According to r2SCAN+U, V2MgO3 [Immm] has a crystal density of 4.90 g/cm3 and a signed distance to the hull of all other phases (positive above) of 9 meV atom⁻¹.
According to GGA-PBE, CuYBaTe3 [Cmcm] has a crystal density of 5.88 g/cm3, a signed distance to the hull of all other phases (positive above) of -32 meV atom⁻¹ and a cohesive energy per atom of 4.07 eV atom⁻¹.
According to GGA-PBE, CrB3O6 [Fdd2] has a crystal density of 3.48 g/cm3, a signed distance to the hull of all other phases (positive above) of 124 meV atom⁻¹ and a cohesive energy per atom of 6.31 eV atom⁻¹.
At the r²SCAN level, NbSc3H8 [Pm-3m] shows a crystal density of 3.79 g/cm3, a signed distance to the hull of all other phases (positive above) of -29 meV atom⁻¹, a cohesive energy per atom of 3.76 eV atom⁻¹ and a density of states at the Fermi level of 0.07 per eV per atom.
According to r²SCAN, Ir7U4Si6 [Im-3m] has a crystal density of 14.26 g/cm3, a signed distance to the hull of all other phases (positive above) of 90 meV atom⁻¹, a cohesive energy per atom of 6.72 eV atom⁻¹ and a density of states at the Fermi level of 0.59 per eV per atom.
At the r2SCAN+U level, CoSiF6 [R-3] shows a crystal density of 3.75 g/cm3 and a signed distance to the hull of all other phases (positive above) of -29 meV atom⁻¹.
At the r2SCAN+U level, UScF8 [P-4] shows a crystal density of 6.20 g/cm3 and a signed distance to the hull of all other phases (positive above) of 64 meV atom⁻¹.
At the r²SCAN level, TaSeBr [P-1] (no spin) shows a crystal density of 7.39 g/cm3 and a cohesive energy per atom of 4.89 eV atom⁻¹.
According to HSEsol, LaSbSe [P4/nmm] has a crystal density of 6.92 g/cm3 and a signed distance to the hull of all other phases (positive above) of -112 meV atom⁻¹.
According to r2SCAN+U, Co4BaRa3O12 [P-6m2] has a crystal density of 7.46 g/cm3 and a signed distance to the hull of all other phases (positive above) of 2 meV atom⁻¹.
According to r²SCAN, BaCuBS3 [P21/c] has a crystal density of 3.77 g/cm3, a signed distance to the hull of all other phases (positive above) of 61 meV atom⁻¹ and a cohesive energy per atom of 4.60 eV atom⁻¹.
At the r2SCAN+D3 level, CaF2·5H2O [P1] shows a crystal density of 1.78 g/cm3 and a signed distance to the hull of all other phases (positive above) of 34 meV atom⁻¹.
According to GGA-PBE, GdCu2 [P6/mmm] has a crystal density of 8.29 g/cm3, a signed distance to the hull of all other phases (positive above) of 6 meV atom⁻¹, a cohesive energy per atom of 3.82 eV atom⁻¹ and a density of states at the Fermi level of 0.61 per eV per atom.
At the r2SCAN+rVV10 level, KO2 [Immm] shows a crystal density of 2.42 g/cm3, a signed distance to the hull of all other phases (positive above) of -67 meV atom⁻¹ and a cohesive energy per atom of 3.20 eV atom⁻¹. In the lab, KO2 (tetragonal, I4/mmm) shows a density of 2.16 g/cm³.
According to optB86b-vdW, RuBr2Cl6 [P-1] has a crystal density of 3.23 g/cm3.
At the GGA-PBE level, PdK2As2 [Cmcm] shows a crystal density of 3.81 g/cm3 and a cohesive energy per atom of 2.80 eV atom⁻¹.